Simulation summary

KInO2 [P63/mmc] | an optimally tuned hybrid (PBE-based) | tuned fraction of short-range exact exchange: 23.2 % | WF spread Ω for the orbital used to tune the hybrid: 1.26 Å²
orthorhombic potassium triselenide [Cmc21] | an optimally tuned hybrid (PBE-based) | tuned fraction of short-range exact exchange: 37.7 % | WF spread Ω for the orbital used to tune the hybrid: 4.33 Å²